DFT results

According to PBEsol on r2SCAN geometries, one impact of a neutral 25 eV Ar atom on initially bare monoclinic HfO2(-111), after adding 5.3 HF per nm² (incident along the normal, on a line that passes 1.68 Å from H 0.8 Å below the top and 1.51 Å from O 1.7 Å below the top, slab at 0 K, at the moment of the greatest force on the projectile) (remark: not checked against measurements; one trajectory, not a mean) has a potential energy change ΔE<sub>pot</sub> from the resting slab and far-off projectile of 18.68 eV.

At the r²SCAN level, one impact of a neutral 25 eV Kr atom on initially clean Si(100)-p(2×2) buckled-dimer surface with Cl at a coverage of 10.2 × 10¹⁴ cm⁻² (incident along the normal, aimed at a point 0.1 Å from the highest Si atom, on a line that passes 1.85 Å from Cl 1.0 Å above the top and 0.10 Å from Si at the top, slab at 0 K, at the moment of the greatest force on the projectile) (remark: not checked against measurements; one trajectory, not a mean) shows a potential energy change ΔE<sub>pot</sub> from the resting slab and far-off projectile of 12.06 eV.